Simulation summary

## Ba2Lu2AgAuSe2Te4 [Amm2]
PBEsol results
electron band mass: 0.56 mₑ

## RuPt4 [I4/m]
BLYP results
electronic DOS in a window of about ±0.2 eV centered on the Fermi energy: 1.385 states/eV per atom

## LiOH [Ama2]
HSE06 results
unit-cell parameter a: 5.075 Å
lattice parameter b: 4.287 Å
cell length c: 4.266 Å
ρ_calc: 1.714 g/cm³
nearest-neighbor distance averaged over all atoms: 1.301 Å
average nearest-neighbor distance for oxygen atoms: 0.966 Å
experiment: LiOH (P4/nmm): density 1.4 g/cm³

## LiZrRhSi [F-43m]
r2SCAN results
orientationally averaged effective hole mass (harmonic average): 0.914 mₑ

## CaMn2As2 [P2_1/m]
r2SCAN results
remark: doubtful; without LO-TO splitting
highest Γ-point phonon frequency: 252 cm^-1

## Li5Ni [P-62m]
PBEsol results
wavenumber of the lowest-lying optical phonon at the Brillouin zone centre (negative if imaginary): 120.8 cm^-1

## InAl3P3As [Amm2]
GFN1-xTB (tight binding) results
volume: 22.6 Å³ per atom

## Na2LiInI4 [I4/mmm]
PET-OMat-S (machine-learned potential) results
elastic stiffness c44: 6.08 GPa
νH: 0.275
vL (polycrystal): 2.514 km s⁻¹
transverse acoustic velocity vT in polycrystalline form: 1.402 km s⁻¹
elastic-constant Debye temperature TD: 140.8 K

## Al5As3P2 [R3m]
r2SCAN results
orientationally averaged effective hole mass (harmonic average): 0.318 mₑ

## Mg2HgO3 [P-6m2]
r2SCAN results
ρ_calc: 6.071 g/cm³
nearest-neighbor distance averaged over all atoms: 2.081 Å
unit-cell parameter a: 3.683 Å
cell length c: 13.84 Å
mean distance between the mercury site and the 5 closest atoms: 2.258 Å

## InSbTe3 [R3m], +3% shear strain between [1-100] and [0001]
rVV10 results
electronic DOS in a window of about ±0.2 eV centered on the Fermi energy: 0.163 states/eV per atom
strain energy: 0.175 meV atom⁻¹
τ: 0.051 GPa

## CdCu [P4/mmm]
HSE06 results
ΔHf: -0.02 eV per atom